r²SCAN+U gives 2H-ScCuO2 (element: Cu) a V_zz(Cu) of -10.73 10²¹ V/m², an EFG asymmetry parameter η at Cu of 0.00, a magnitude of the electric quadrupole coupling constant of the ⁶³Cu nucleus of 57.07 MHz and a ⁶³Cu NQR frequency of 28.54 MHz.